With hybrid DFT (HSE06), we obtain for La₆P₄TeSe [C2/m, #12] a bulk modulus K of 74 GPa.
Calculations on Hf₃TaCN₃ [Pm3̄m, #221] with SevenNet-l3i5 (machine-learned potential) yield a bulk modulus K of 280 GPa.